Relaxed structures from a DFT study of SiH3 adsorbed on Si-terminated CoSi2(111) precovered with 3.4 acac per nm²

They can include metastable forms and reference structures, such as a clean host or a free molecule. Learned potentials proposed many of the starting structures, and made any amorphous part.

A slab (C25Co48H35O10Si96), relaxed in rev-vdW-DF2 with the first 72 atoms held:
214
Lattice="13.1029 0 0 -6.5515 11.3475 0 0 0 30" pbc="T T F"
Si 4.368 0 6
Si 10.919 0 6
Si 1.092 1.891 6
Si 7.643 1.891 6
Si -2.184 3.783 6
Si 4.368 3.783 6
Si 1.092 5.674 6
Si 7.643 5.674 6
Si -2.184 7.565 6
Si 4.368 7.565 6
Si -5.46 9.456 6
Si 1.092 9.456 6
Co 2.184 0 6.772
Co 8.735 0 6.772
Co -1.092 1.891 6.772
Co 5.46 1.891 6.772
Co 2.184 3.783 6.772
Co 8.735 3.783 6.772
Co -1.092 5.674 6.772
Co 5.459 5.674 6.772
Co -4.368 7.565 6.772
Co 2.184 7.565 6.772
Co -1.092 9.456 6.772
Co 5.459 9.456 6.772
Si 0 0 7.544
Si 6.551 0 7.544
Si 3.276 1.891 7.544
Si 9.827 1.891 7.544
Si 0 3.783 7.544
Si 6.551 3.783 7.544
Si -3.276 5.674 7.544
Si 3.276 5.674 7.544
Si 0 7.565 7.544
Si 6.551 7.565 7.544
Si -3.276 9.456 7.544
Si 3.276 9.456 7.544
Si 2.184 0 9.088
Si 8.735 0 9.088
Si -1.092 1.891 9.088
Si 5.46 1.891 9.088
Si 2.184 3.783 9.088
Si 8.735 3.783 9.088
Si -1.092 5.674 9.088
Si 5.459 5.674 9.088
Si -4.368 7.565 9.088
Si 2.184 7.565 9.088
Si -1.092 9.456 9.088
Si 5.459 9.456 9.088
Co 0 0 9.861
Co 6.551 0 9.861
Co 3.276 1.891 9.861
Co 9.827 1.891 9.861
Co 0 3.783 9.861
Co 6.551 3.783 9.861
Co -3.276 5.674 9.861
Co 3.276 5.674 9.861
Co 0 7.565 9.861
Co 6.551 7.565 9.861
Co -3.276 9.456 9.861
Co 3.276 9.456 9.861
Si 4.368 0 10.633
Si 10.919 0 10.633
Si 1.092 1.891 10.633
Si 7.643 1.891 10.633
Si -2.184 3.783 10.633
Si 4.368 3.783 10.633
Si 1.092 5.674 10.633
Si 7.643 5.674 10.633
Si -2.184 7.565 10.633
Si 4.368 7.565 10.633
Si -5.46 9.456 10.633
Si 1.092 9.456 10.633
Si 6.561 0.024 12.13
Si 9.823 1.913 12.131
Si 6.536 3.806 12.141
Si -3.273 5.697 12.137
Si 3.291 5.669 12.149
Si 0.023 7.556 12.135
Si 6.553 7.576 12.135
Si -3.278 9.454 12.132
Si 3.289 9.458 12.13
Si 6.546 11.342 12.13
Si 3.284 1.912 12.153
Si 0.021 3.8 12.152
Co 4.377 0.025 12.984
Co 10.919 0.034 12.996
Co 1.097 1.894 12.958
Co 7.642 1.942 13.013
Co -2.163 3.817 12.987
Co 7.639 5.713 13.021
Co -2.165 7.579 13.014
Co 4.386 7.581 13.04
Co -5.449 9.474 13.011
Co 1.122 9.475 13.004
Co 4.371 3.79 13.084
Co 1.129 5.672 13.06
Si 2.179 0 13.534
Si 8.725 0.026 13.505
Si -1.092 1.902 13.52
Si 8.741 3.814 13.514
Si 2.201 7.565 13.55
Si -1.076 9.472 13.467
Si 5.459 9.474 13.526
Si 5.457 1.879 13.584
Si 2.18 3.741 13.626
Si -1.073 5.681 13.557
Si 5.456 5.671 13.583
Si -4.363 7.575 13.556
Si 0.689 1.231 15.206
Si 10.514 3.145 15.218
Si 0.704 8.754 15.213
Si -2.58 10.648 15.208
Si 3.952 10.697 15.225
Si 7.251 1.226 15.251
Si 4.004 3.069 15.325
Si 0.746 4.975 15.299
Si 7.257 5.017 15.266
Si -2.601 6.861 15.258
Si 4.002 6.869 15.294
Si 7.239 8.789 15.261
Co -1.504 8.739 15.511
Co 8.33 3.118 15.619
Co 5.035 8.79 15.632
Co 1.747 10.651 15.595
Co 5.074 1.138 15.744
Co 11.568 1.233 15.653
Co 5.084 4.948 15.744
Co -1.461 4.986 15.698
Co 1.824 6.86 15.68
Co 8.316 6.889 15.693
Co -4.78 10.662 15.682
Co 1.806 3.063 15.835
Si 2.899 1.159 16.526
Si 9.368 1.199 16.529
Si -0.404 3.095 16.506
Si -0.393 6.892 16.458
Si -3.615 8.741 16.538
Si 2.866 8.875 16.541
Si 6.079 10.697 16.536
Si 6.217 3.017 16.647
Si 9.468 4.962 16.589
Si 6.097 6.924 16.587
Si -0.395 10.552 16.598
Si 2.92 4.907 16.682
H 2.704 6.946 17.802
H 7.381 5.331 17.92
O -0.387 7.488 18.05
H 7.405 9.066 18.055
O 8.938 1.252 18.206
O -3.269 8.739 18.327
O 2.934 9.212 18.306
O -0.412 10.227 18.305
O 5.947 10.997 18.31
O 6.317 2.679 18.352
O 9.76 5.01 18.383
O 5.824 7.139 18.361
O 2.98 4.727 18.491
C -5.305 9.719 18.837
C 7.636 5.807 18.869
C 2.895 6.992 18.886
H 11.275 2.441 18.961
C -6.108 10.815 19.101
C 9.202 2.03 19.243
C 8.95 5.613 19.239
C -3.98 9.447 19.179
C 6.655 6.705 19.291
C -0.235 7.401 19.333
C 3.017 8.312 19.27
C 2.974 5.707 19.387
H 0.837 1.513 19.482
C 6.864 2.98 19.509
H -1.089 5.462 19.514
C -0.1 9.902 19.532
H 0.661 5.488 19.566
C 10.604 2.018 19.736
H 10.935 0.976 19.872
C 8.192 2.737 19.89
C -0.234 6.028 19.915
H 5.479 4.5 20.007
C -0.075 8.594 20.048
H 7.673 0.195 20.134
C 0.696 0.582 20.061
H -2.842 10.931 20.21
H 5.947 0.478 20.314
H -2.79 6.896 20.256
C -3.267 9.927 20.396
C 0.179 11.06 20.435
C 5.899 3.59 20.468
C -3.507 6.094 20.494
H 5.049 2.905 20.628
C 3.284 8.892 20.617
H -2.425 9.26 20.617
H 4.266 9.396 20.608
H 1.573 0.416 20.692
H -0.184 0.736 20.705
H 10.726 2.589 20.666
C 6.408 7.241 20.661
H 6.741 8.292 20.742
C 3.005 5.294 20.828
H 5.326 7.238 20.846
H 2.53 9.661 20.84
H 8.47 3.168 20.854
H 2.782 4.223 20.916
H -2.937 5.271 20.954
H -0.256 6.031 21.013
H 0.101 8.507 21.122
H 8.87 6.475 21.218
H 3.991 5.477 21.285
H -3.937 9.989 21.265
H 6.356 3.84 21.436
H 2.267 5.868 21.407
H 6.898 6.641 21.436
H 3.269 8.132 21.409
H 0.245 10.761 21.49
